compound & space group & system & method & remark & result \\
\hline
wurtzite gallium mononitride & P6$_3$mc & complex of O substituting for N and Zn substituting for Ga, charge 0, atom: O with 3 Ga at 1.96 to 1.98 Å and 1 Zn at 2.19 Å, part of the defect & r²SCAN ΔSCF & such values missed their lab check & core-level O 1s binding-energy shift (relative to O on N's site at charge +1) -0.74 eV; initial-state part of the O 1s shift (relative to O on N's site at charge +1) -0.82 eV; final-state (screening) part of the O 1s shift (relative to O on N's site at charge +1) 0.08 eV \\
cubic yttrium sesquioxide & Ia-3 & Ta at an interstitial site, chemical potentials referenced to the elemental phases & HSE06 & a lower state may be missing; an unsure finite-size correction; a hybrid suits this metal reservoir poorly; not checked against measurements & formation energy with Fermi level in mid gap 2.72 eV; most stable charge with Fermi level in mid gap 5 e; formation energy with Fermi level at valence band top (charge +5) -11.42 eV \\
*CH$_2$CCH$_2$ → *CH$_2$CCH + *H over Ir(111) & - & - & harmonic transition-state theory on RPBE//rev-vdW-DF2 & - & log10 of the forward rate constant in s⁻¹ (200 °C) 8.9; log10 of the forward rate constant in s⁻¹ (300 °C) 9.6; log10 of the forward rate constant in s⁻¹ (400 °C) 10.1; log10 of the backward rate constant in s⁻¹ (300 °C, per site at unit coverages) 7.8; log10 of the reaction probability per collision from the gas (300 °C) 0.0 \\
La_Ta in a-Ta$_{50}$Si$_{20}$N$_{30}$ & - & arithmetic mean over sites & RPBE on r²SCAN geometries & not checked against measurements; a learned potential made the glass; some hops end in hardly any well; only 1 site gave a value; sites were chosen for an easy hop of the host's atom & barrier to hop into a neighbouring Ta vacancy 1.04 eV; activation energy of the vacancy hop relative to Ta's own (barrier difference less binding) -1.64 eV \\